With rev-vdW-DF2, we obtain for N/Mo(111) (least strongly bound atom of the N adlayer (5.8 nm⁻², 3 per cell), lowest-energy site, other adatoms remaining on the surface) a vibrational frequency of N in the fixed host (lowest of three modes) of 286 cm⁻¹, a vibrational frequency of N in the fixed host (middle of three modes) of 370 cm⁻¹ and a vibrational frequency of N in the fixed host (highest of three modes) of 569 cm⁻¹.

With rev-vdW-DF2, we obtain for the transition state for diffusion of N into the Si/Ti-terminated C54-TiSi2(131) surface (axes a < b < c, the most weakly bound atom of an adsorbed layer of 9.5 N atoms/nm² (7 per cell), with the others left on the surface, between its most stable site on the surface and that up to 2.15 Å deep) (remark: the layer reconstructs the surface, and other reconstructions may be lower) a vibrational frequency of N in the fixed host (lower of two modes across the path) of 523 cm⁻¹ and a vibrational frequency of N in the fixed host (higher of two modes across the path) of 642 cm⁻¹.